{"formula": "HfO2", "sg": "P42/nmc", "case": "Ir on Hf's site", "xc": "r2SCAN with HSE06 band edges", "remark": "spin-orbit coupling matters here, and is left out; less sure for a partly filled d or f shell; the host's gap may be too narrow", "transition level above valence band (-1/-3) [eV]": 3.56, "transition level below conduction band (-1/-3) [eV]": 2.81}
{"formula": "amorphous In-Zn-O with In:Zn = 1:5", "case": "O atom (of a hydroxyl; neighbours Zn at 1.99 Å (which has 4 O), Zn at 2.04 Å (4 O), Zn at 2.16 Å (5 O); H at 1.024 Å; 1.02 Å from the defect) at interstitial H (charge +1; as a hydroxyl; nearest metals Zn at 2.2 Å, Zn at 2.4 Å, Zn at 2.5 Å, Zn at 2.6 Å and Zn at 3.0 Å)", "xc": "r2SCAN ΔSCF", "remark": "a learned potential made the glass; includes a lasting rearrangement of the glass; without the cell's charged background, about 0.2 eV higher per unit of positive charge", "core-level O 1s binding-energy shift (relative to its element's mean in the defect-free film) [eV]": 1.21}
{"formula": "amorphous Al2O3 with 7.2 OH per nm²", "case": "band of the O-H stretch of OH bonded to two Al (the lower in wavenumber of 2 such; one mode per cell), 1.1 nm² cell", "xc": "rev-vdW-DF2", "remark": "not checked against measurements; one small patch, and a learned potential made the glass", "infrared intensity (per cell, field normal to the surface) [km/mol]": 38}
{"formula": "monoclinic ZrO₂", "case": "complex formed by a C-for-O substitution and a Sr-for-Zr substitution, charge +1, spin 1/2, on the O site with 3 Zr at a mean 2.09 Å, about C1 symmetry, nucleus: O with 4 Zr at 2.09 to 2.35 Å, 2.58 Å from the atom with the most spin", "xc": "PBEsol on HSE06 geometries", "remark": "this charge is never the stable one", "isotropic ¹⁷O hyperfine coupling a [MHz]": -1.70, "axial ¹⁷O hyperfine coupling b (A∥ = a + 2b) [MHz]": -2.39, "quadrupole coupling eQVzz/h of ¹⁷O [MHz]": -1.20, "net spin on the atom (in its Voronoi cell) [electrons]": 0.021}
{"formula": "gaseous Nb(tBu)F4", "case": "name: (tert-butyl)tetrafluoroniobium", "xc": "binary-encounter-Bethe (BEB) theory on Hartree-Fock orbitals with an ωB97M-V threshold", "remark": "not checked against measurements", "total electron-impact ionization cross section at 70 eV [Å²]": 15.9, "total electron-impact ionization cross section at 100 eV [Å²]": 16.5, "total electron-impact ionization cross section at 200 eV [Å²]": 14.3, "total electron-impact ionization cross section at 500 eV [Å²]": 9.01, "total electron-impact ionization cross section at 1000 eV [Å²]": 5.63}
{"formula": "ScF₃ (100) facet at its site of sixfold coordination", "case": "reaction Sc(NH3)* + NH3(g) → Sc(NH3)2* at a top Sc atom (originally bonded to 6 F), periodic surface cell, 1.62 nm² in area", "xc": "RPBE//r2SCAN+rVV10", "remark": "not checked against measurements; a state may be metastable", "reaction energy of the ligand's uptake [eV]": 0.56}
{"formula": "amorphous AlN", "case": "reaction Al-N + CH3OH → Al-OCH3 + H-N of one molecule with one Al-N bond, at one 1.89 Å bond picked as typical, with the attacked Al bonded to 4 N, and the leaving N to 4 Al at angles of 100°, 121° and 122° to the bond, in the product", "xc": "r2SCAN+rVV10", "remark": "a learned potential made the glass; other bonds change too; the molecule falls apart with no barrier; the attacked bond doesn't fully break", "distance from the attacked Al to the leaving N [Å]": 1.98, "distance from the attacked Al to the molecule's O [Å]": 2.22, "distance from the molecule's O to the transferred H [Å]": 2.54, "distance from the leaving N to the transferred H [Å]": 1.03}
{"formula": "amorphous La2Hf2O7", "case": "reaction Hf-O + HF → Hf-F + H-O of one molecule with one Hf-O bond, at one typical bond", "xc": "rev-vdW-DF2 on r2SCAN+rVV10 geometries", "remark": "the same calculation in r2SCAN+rVV10 missed its lab check on reaction energies; a learned potential made the glass; the search is unsure in glasses with a metal; the attacked bond doesn't fully break", "reaction energy (from the free gas and the empty glass, negative if favourable) [eV]": 0.10}
{"formula": "H_i in a-In-W-Zn-O (In:W:Zn = 3:1:2)", "case": "155-atom model no. 1", "xc": "HSE06 (relaxed in HSE06) + transition-state theory with r2SCAN prefactors", "remark": "a learned potential made the glass; the activation energy is too high, to judge by measurements on In-Ga-Zn oxides", "activation energy of the defect's diffusivity (charge +1, 100 to 400 °C) [eV]": 1.00, "log10 of the diffusivity's Arrhenius prefactor in cm²/s (charge +1, 100 to 400 °C)": -1.9}
{"formula": "GaN", "sg": "#186", "case": "struck N lattice atom, wurtzite, PKA bonded to 4 Ga, 192-atom supercell at 0 K, recoil direction [-0.79 -0.21 1 -0.34], 40° from the direction to a bonded neighbor, impact parameter 1.2 Å with the Ga atom 1.5 Å ahead, single trajectory at a PKA energy of 42.8 eV", "xc": "r2SCAN meta-GGA", "remark": "not checked against measurements", "energy stored in the relaxed damage [eV]": 8.05}
{"formula": "dimerized Si₀.₅Ge₀.₅(100)-(2×1) with all dimer atoms singly capped by hydrogen", "case": "etch step (*Ge)(*Si)GeF2 + HF(g) → (*Si)GeF3 + *GeH (HF breaking the Ge-Ge back bond; once the site has reacted with 1 HF), Ge site (starting bonds F 1.75, F 1.77, Si 2.39, Ge 2.43 Å) whose 2.43 Å bond is broken, cell area 1.22 nm²", "xc": "r2SCAN+rVV10", "remark": "one random arrangement of the alloy", "length of the new Ge-F bond in the product [Å]": 1.75, "length of the new Ge-H bond in the product [Å]": 1.54}
{"formula": "amorphous Ga-Zn-O with Ga:Zn = 5:1", "case": "O atom (bonded to 2 Ga and 1 Zn; 3.02 Å from the defect) at an O vacancy (charge +2; the missing O was bonded to 3 Ga; nearest metals Ga at 1.5 Å, Ga at 2.0 Å, Ga at 2.8 Å, Ga at 3.0 Å and Ga at 3.4 Å)", "xc": "r2SCAN meta-GGA", "remark": "such values missed their lab check; a learned potential made the glass", "quadrupole coupling C_Q of ¹⁷O [MHz]": 4.95, "field-gradient asymmetry η": 0.56}